Computed values

With DFT (PBEsol), we obtain for NaAlSe2S (Cm, no. 8) (remark: doubtful: it relaxed to a cell whose proportions differ from the given one's by over 8%) an atomic volume of 23.1 Å3/atom. Calculations on SrMg2PtGe (I4mm) with PET-OMat-S (machine-learned potential) (remark: without LO-TO splitting) yield a maximum zone-center phonon frequency (no LO-TO splitting) of 264 1/cm. Calculations on Mg3Zn3S2TeSe3 (Cm, no. 8) with DFT (PBEsol) yield a conduction-band effective mass of 0.15 m0. With DFT (r2SCAN), we obtain for V2AlC (vanadium aluminum carbide) (R3m, no. 160) a theoretical E_gap of 0.00 eV. In experiments on V2AlC (MAX phase, P63/mmc), the band gap is 0 eV (a metal, no gap).